First-principles data

According to hybrid DFT (HSE06), Sr$_{2}$MgF$_{6}$ (P$\bar{3}$m1) has a formation energy of -3.85 eV per atom. At the r2SCAN+U+rVV10 level, rubidium cobalt trichloride (RbCoCl$_{3}$) (Pm$\bar{3}$m) shows a formation energy of -1.55 eV per atom. At the r2SCAN+rVV10 level, Zr$_{2}$I$_{3}$Br (Cm) shows a formation energy of -1.14 eV per atom. According to r2SCAN+D4, SiH$_{2}$Br$_{2}$ (Cmc2$_{1}$) has a formation energy of -0.45 eV per atom. At the DFT (r2SCAN) level, MgCuAs (P$\bar{6}$2m) shows a formation energy of -0.42 eV per atom. At the DFT (r2SCAN) level, CaEu$_{4}$Br$_{4}$F$_{6}$ (P$\bar{3}$m1) shows a formation energy of -3.36 eV per atom. At the DFT (r2SCAN) level, ScCoH$_{4}$ (Cmcm) shows a formation energy of -0.42 eV per atom. At the DFT (r2SCAN) level, chromium dioxide (CrO$_{2}$) (I4/m) shows a formation energy of -2.10 eV per atom. In the lab, CrO2 (P42/mnm) shows a formation enthalpy of -139.4 kcal/mol (298 K).